Formula; Space group; System; Theory; Result
VW8Mo4; #166; -; GAM; average DOS within approximately ±0.4 eV of the Fermi level 0.441 states/eV per atom
VCoGe; #62; -; r2SCAN+rVV10; average DOS within approximately ±0.4 eV of the Fermi level 0.774 states/eV per atom
Ba2Pd4Sn3Bi; #21; Pb atom occupying a Sn lattice site (5-fold site), substitution level 1/9; DFT (PBEsol); average DOS within approximately ±0.4 eV of the Fermi level 0.526 states/eV per atom
SrIr6SiAs3; P-6m2; neutral Ir vacancy (10-fold site), 33-atom cell; hybrid DFT (HSE06); average DOS within approximately ±0.4 eV of the Fermi level 0.292 states/eV per atom
CaMg11Pd; #12; neutral Ca vacancy, 52 atoms/cell; DFT (PBEsol); average DOS within approximately ±0.4 eV of the Fermi level 0.481 states/eV per atom
Sc2PdAu; #123; -; r2SCAN+SOC; average DOS within approximately ±0.4 eV of the Fermi level 0.672 states/eV per atom
CoPdNi4; #99; -; MS-B86bl; "average DOS within approximately ±0.4 eV of the Fermi level 1.038 states/eV per atom; spin polarization near the Fermi level -67.48 %; largest local spin magnetic moment μ_spin 1.940 μB"
SrCu2Si2; #139; -; mBEEF; average DOS within approximately ±0.4 eV of the Fermi level 0.323 states/eV per atom
WTi2Si2C5; #160; Ge atom occupying a C lattice site (site 3 of 5), substitution level 1/20; rMS-RPBEl; average DOS within approximately ±0.4 eV of the Fermi level 0.310 states/eV per atom
V5Tl; Cmmm; -; WC; average DOS within approximately ±0.4 eV of the Fermi level 0.940 states/eV per atom
AmSb; #166; -; DFT (r2SCAN); "average DOS within approximately ±0.4 eV of the Fermi level 1.837 states/eV per atom; largest local spin magnetic moment μ_spin 6.499 μB"
Rh4PtAl5; #123; -; DFT (PBEsol); average DOS within approximately ±0.4 eV of the Fermi level 0.318 states/eV per atom
Sc4SeS3; #65; -; MS0; average DOS within approximately ±0.4 eV of the Fermi level 0.460 states/eV per atom
Ta4GaSe4S4; #216; -; hybrid DFT (HSE06); average DOS within approximately ±0.4 eV of the Fermi level 0.483 states/eV per atom
α-Sr2VO4; #139; La atom occupying a Sr lattice site, substitution level 1/10; DFT (PBEsol); "average DOS within approximately ±0.4 eV of the Fermi level 0.278 states/eV per atom; spin polarization near the Fermi level 71.64 %; total spin moment per cell 5.264 μB; largest local spin magnetic moment μ_spin 0.878 μB"
NbSe5; -; Br atom occupying a Se lattice site (next to 1 Nb and 2 Se) in a sheet, substitution level 1/30; hybrid DFT (HSE06); average DOS within approximately ±0.4 eV of the Fermi level 0.165 states/eV per atom